orthorhombic TaAsS [#71]
functional: r²SCAN+rVV10
volume per atom: 17.4 Å³/atom

tetragonal Lu5CN4 [#87]
functional: r2SCAN
volume per atom: 13.5 Å³/atom